Simulation summary

PBEsol gives Be on B's site next to N on B's site in h-BN (P63/mmc) (at the measured lattice, charge 0, Cs symmetry) a ⟨d(N–N)⟩ over 2 N neighbors of the defect N of 1.360 Å.